Computed values

At the r²SCAN level, Ge₃Nb₂Ti₃ (C2/m) shows a magnetization M of 0.00 μB/atom. At the r²SCAN level, B20 GeRu (P2₁3) shows a magnetization M of 0.00 μB/atom. According to r²SCAN, C₂HoKO₆ (C2/c) (remark: 4f moments left out) has a magnetization M of 0.00 μB/atom. According to r²SCAN+U+rVV10, Cl₂Mo₂O₅ (P-1) has a magnetization M of 0.00 μB/atom.